trigonal ordered CuTe0.2S0.8 (space group P-3m1)
functional: r2SCAN+rVV10
density: 5.33 g/cm³
energy relative to competing phases: 17 meV atom⁻¹
energy of cohesion: 3.78 eV atom⁻¹
total density of states (TDOS) at EF: 0.40 per eV per atom

cubic CoBe (space group Pm-3m)
functional: r²SCAN
density: 6.62 g/cm³
energy relative to competing phases: 4 meV atom⁻¹
energy of cohesion: 4.44 eV atom⁻¹
total density of states (TDOS) at EF: 0.85 per eV per atom
experiment: density = 6.307 g/cm³ (X-ray density)

RuB2 (space group Pmmn)
functional: r²SCAN
density: 7.58 g/cm³
energy relative to competing phases: -14 meV atom⁻¹
energy of cohesion: 6.54 eV atom⁻¹
total density of states (TDOS) at EF: 0.18 per eV per atom
experiment: density = 7.567 g/cm³ (X-ray)

Y2PtP2S (space group P4/nmm)
functional: r2SCAN+rVV10
density: 6.55 g/cm³
energy relative to competing phases: 247 meV atom⁻¹
energy of cohesion: 5.65 eV atom⁻¹
total density of states (TDOS) at EF: 0.27 per eV per atom

trigonal BaTiP2 (space group P-3m1)
functional: r²SCAN
density: 4.41 g/cm³
energy relative to competing phases: 306 meV atom⁻¹
energy of cohesion: 4.35 eV atom⁻¹
total density of states (TDOS) at EF: 0.21 per eV per atom

wurtzite-derived cadmium germanium nitride
functional: r2SCAN+rVV10
density: 6.80 g/cm³
energy relative to competing phases: -26 meV atom⁻¹
energy of cohesion: 3.91 eV atom⁻¹

tetragonal Ca2NiCoN2 (space group P42/mnm)
functional: GGA-PBEsol
density: 4.38 g/cm³
energy relative to competing phases: -6 meV atom⁻¹
total density of states (TDOS) at EF: 0.51 per eV per atom

tetragonal Rb3S2F (space group P4/mmm)
functional: r2SCAN+rVV10
density: 3.24 g/cm³
energy relative to competing phases: 46 meV atom⁻¹
energy of cohesion: 3.25 eV atom⁻¹

triclinic CuNiFeKrS4 (space group P-1)
functional: r2SCAN+rVV10
density: 4.02 g/cm³
energy relative to competing phases: 94 meV atom⁻¹
energy of cohesion: 3.64 eV atom⁻¹
total density of states (TDOS) at EF: 0.26 per eV per atom

monoclinic W3Pb (space group C2/m)
functional: r²SCAN
density: 16.12 g/cm³
energy relative to competing phases: 66 meV atom⁻¹
energy of cohesion: 6.61 eV atom⁻¹
total density of states (TDOS) at EF: 0.42 per eV per atom

Bi2WTe5 (space group R-3m)
functional: r2SCAN+rVV10
density: 8.06 g/cm³
energy relative to competing phases: 193 meV atom⁻¹
energy of cohesion: 3.27 eV atom⁻¹
total density of states (TDOS) at EF: 0.29 per eV per atom

orthorhombic DyFe6Ga6 (space group Immm)
functional: r²SCAN
density: 8.26 g/cm³
energy relative to competing phases: -11 meV atom⁻¹
total density of states (TDOS) at EF: 0.40 per eV per atom